DFT results

r2SCAN+rVV10 run on KGeICl₂ in P2₁/m, no. 11 finished: average net Bader charge per K atom = 0.87 e, average net Bader charge per Ge atom = 0.97 e, average net Bader charge per I atom = -0.52 e, average net Bader charge per Cl atom = -0.66 e